Calculated properties

formula & symmetry & functional & result \\
\hline
Rh2MoO6 & P42/mnm & r2SCAN+U & calculated energy band gap 0.00 eV \\
Ba2Ta7O9S & P4/nmm & r2SCAN & weighted surface energy γ̄ (Wulff shape) 0.60 J m-2; fractional area of the dominant set of symmetry-equivalent faces on the Wulff polyhedron 72 %; flatness of the equilibrium crystal shape 4.91; elongation of the equilibrium crystal shape 1; Wulff crystal sphericity 0.60; nanoparticle formation energy (size 5 nm) -2.348 eV/atom \\
La2Ce4O11 & P21/c & r2SCAN & magnetic moment 0.00 μB per atom \\
Tl2Sn2S5 & C2/c & r2SCAN+rVV10 & formation energy from the elements -0.51 eV/atom \\
(N2O)(CF4)2(PF5)5 & R3m & DD-r2SCANH & DD-r2SCANH minimum direct gap minus fundamental gap 0.02 eV \\
HgW2Se2S2 & R-3m & r2SCAN & crystal density 8.70 g cm⁻³; signed distance to the hull of all other phases (positive above) 21 meV per atom; crystal binding energy relative to isolated atoms 4.54 eV/atom \\
LuWN3 & C2/c & r2SCAN & static εr 19.4 \\
Co18Pt6Cu3Si & P-3m1 & r2SCAN & formation energy from the elements -0.10 eV/atom \\